Calculated properties

formula & space group & functional & energy relative to the composition-weighted average of KAgSe and RbAgSe in their P4/nmm forms [meV atom⁻¹] \\
\hline
Ag2 K1 Rb1 Se2 & P4mm, no. 99 & r2SCAN+rVV10 & 4.751 \\